formula; method; closest atomic contact across the interface [angstrom]
film of hexagonal NiSb(10-10) on cubic C(110), fit 4; r2SCAN+rVV10; 2.15